Simulation summary

Task: estimate the r²SCAN result for an O atom (neighbours Ga at 1.90 Å (which has 4 O), Zn at 2.00 Å (4 O), Zn at 2.10 Å (4 O), In at 2.20 Å (3 O); 3.19 Å from the defect) at an O vacancy (charge +1; the missing O was bonded to 2 In and 2 Zn; nearest metals In at 1.9 Å, Zn at 2.1 Å, In at 2.4 Å, Zn at 2.5 Å and Zn at 3.5 Å) in amorphous In-Ga-Zn oxide (In:Ga:Zn = 2:1:3) (remark: a learned potential made the glass; this form is never the stable one in HSE06).
Answer: site-projected s spin magnetisation (PAW sphere) 0.005 electrons and p-electron spin moment of the atom within its PAW sphere 0.048 electrons

Task: estimate the transition-state theory with Eckart tunneling on r2SCAN-D4//ωB97X-D3(BJ) result for the gas-phase reaction MoH2Cp2 + HOSiH2OSiH2OH → MoH(OSiH2OSiH2OH)Cp2 + H2 (path: proton relay through the neighboring OH; second reactant: a molecular model of a pair of neighbouring silanols; surface modeled: silica) (remark: not checked against measurements; the direct proton transfer may be lower).
Answer: base-10 logarithm of the limiting high-pressure rate constant k_∞ in cm³ molecule⁻¹ s⁻¹ at 100 °C -36.4, base-10 logarithm of the limiting high-pressure rate constant k_∞ in cm³ molecule⁻¹ s⁻¹ at 200 °C -32.2, base-10 logarithm of the limiting high-pressure rate constant k_∞ in cm³ molecule⁻¹ s⁻¹ at 300 °C -29.4 and base-10 logarithm of the limiting high-pressure rate constant k_∞ in cm³ molecule⁻¹ s⁻¹ at 400 °C -27.4

Q: What does r²SCAN give for an interstitial H atom in ZrSiO₄ (zirconium orthosilicate) in I4₁/amd (charge +1, atom: Si with 4 O at 1.60 to 1.71 Å, 2.2 Å from the defect)?
A: The ground-state Bader charge of Si is 3.18 e and the change in Si Bader charge relative to the perfect crystal is -0.01 e.

Task: estimate the ωB97M-V//PBE0-D3(BJ) result for the gas-phase reaction Pd(allyl)2 → Pd(allyl) + allyl (remark: not checked against measurements; unsure, as CCSD(T) disagrees).
Answer: bond dissociation enthalpy at 298 K 285.1 kJ/mol, ΔG_rxn at 298 K and 1 bar 223 kJ/mol, ΔG_rxn at 500 K and 1 bar 181 kJ/mol and ΔG_rxn at 700 K and 1 bar 139 kJ/mol